Simulation summary

hybrid DFT (HSE06) predicts that ordered Al$_{0.5}$In$_{0.5}$F$_{2}$ (C2/c) has a calculated E$_{gap}$ of 3.19 eV.
r²SCAN+rVV10 gives ScBr$_{2}$I (C2/m) (fixed TlBr$_{2}$I cell) (remark: doubtful: the gap is so narrow that the bands may be crossed or inverted) a calculated E$_{gap}$ of 0.14 eV.
M06-HF predicts that ScNiAs (F-43m) has a calculated E$_{gap}$ of 3.97 eV.
hybrid DFT (HSE06) predicts that Lu2C3N6 (C2/m) (on the lattice of Y2C3N6) has a calculated E$_{gap}$ of 3.65 eV.
hybrid DFT (HSE06) predicts that Y3AuAl3Si2 (P-62m) has a calculated E$_{gap}$ of 0.00 eV.
hybrid DFT (HSE06) gives Zn$_{3}$In (R-3m) a calculated E$_{gap}$ of 0.00 eV.
HLE17 gives SrScF$_{5}$ (P-1) a calculated E$_{gap}$ of 5.24 eV.
rVV10 predicts that ReMoS$_{3}$Te (P3m1) has a calculated E$_{gap}$ of 0.00 eV.
hybrid DFT (HSE06) predicts that Rb4AuHCl2 (P2/m) (on the lattice of Cs4AuHCl2) has a calculated E$_{gap}$ of 3.02 eV.
HSE03 predicts that HfMoGe4 (C2/m) (on the lattice of NbMoGe4) has a calculated E$_{gap}$ of 0.00 eV.
hybrid DFT (HSE06) gives Ta$_{6}$AgAu$_{3}$ (Amm2) a calculated E$_{gap}$ of 0.00 eV.
SCAN predicts that InNiSn (P4/nmm) has a calculated E$_{gap}$ of 0.00 eV.
PBEsol+SOC gives Li$_{3}$SbSe$_{4}$ (I-42m) a calculated E$_{gap}$ of 1.36 eV.
DD-r²SCANH+SOC predicts that CdPb$_{2}$HgSTe$_{3}$ (Pm) has a calculated E$_{gap}$ of 1.26 eV.
DD-r²SCANH gives Li$_{2}$BaSnO$_{4}$ (I-42m) a calculated E$_{gap}$ of 5.77 eV.
hybrid DFT (HSE06) gives Ga$_{5}$B$_{3}$As$_{8}$ (R3m) a calculated E$_{gap}$ of 0.87 eV.
OFR2 predicts that Mo3Ru (P4/mmm) has a calculated E$_{gap}$ of 0.00 eV. As measured, Mo3Ru (A15, Pm-3n) has a band gap of 0 eV (a metal, no gap).
hybrid DFT (HSE06) gives MgCdSSe (P3m1) (biaxially strained by +2% in the (0001) plane) a calculated E$_{gap}$ of 2.30 eV.
hybrid DFT (HSE06) gives LaAlSi (P-6m2) (fixed LaAlGe cell) a calculated E$_{gap}$ of 0.00 eV.
hybrid DFT (HSE06) predicts that NaGeAs (P63mc) has a calculated E$_{gap}$ of 0.84 eV.
DD-RSH-CAM predicts that TePI (P3m1) (fixed TeAsI cell) has a calculated E$_{gap}$ of 1.09 eV.
hybrid DFT (HSE06) predicts that GdAgTe$_{2}$ (P-42$_{1}$m) has a calculated E$_{gap}$ of 1.57 eV.
optB88-vdW predicts that LaLuPS (R3m) has a calculated E$_{gap}$ of 0.00 eV.
hybrid DFT (HSE06) gives YPtP (P-6m2) a calculated E$_{gap}$ of 0.00 eV.